crystal & case & method & remark & dipolar ⁹³Nb hyperfine coupling T (A∥ = A_iso + 2T) [MHz] \\
\hline
monoclinic HfO2 & Nb_{Hf}–V_{O}, charge -1, spin 1, on the O site with 4 Hf at a mean 2.20 Å, about C1 symmetry, nucleus: Nb with 6 O at 2.12 to 2.26 Å, part of the defect and with the most spin & DD-PBE0 on HSE06 geometries & transition-metal guests' couplings missed their lab check; the orbital term is left out, and may be large & 24.4 \\